MACE-MPA-0 (machine-learned potential) predicts that Ni2Ru3 [R-3m] (on the lattice of Ni2Cu3) has a frequency of the lowest Γ-point optical mode (negative values denote imaginary frequencies) of 94.10 1/cm.

SevenNet-0 (machine-learned potential) gives scheelite ScVO4 a frequency of the lowest Γ-point optical mode (negative values denote imaginary frequencies) of 134.4 1/cm.

PET-OMat-S (machine-learned potential) gives the lutetium silver selenide LuAgSe2 [P2/m] a frequency of the lowest Γ-point optical mode (negative values denote imaginary frequencies) of 28.64 1/cm.

DFT (PBEsol) gives MgHgTe2 [P3m1] a frequency of the lowest Γ-point optical mode (negative values denote imaginary frequencies) of 25.61 1/cm, an average κ_L at 300 K of 2.014 W m-1 K-1, a phonon thermal conductivity perpendicular to the c-axis at 300 K of 2.166 W m-1 K-1, a lattice thermal conductivity κ_L along c at 300 K of 1.710 W m-1 K-1 and a direction-averaged lattice contribution to the thermal conductivity at 300 K with every element isotopically pure of 2.027 W m-1 K-1.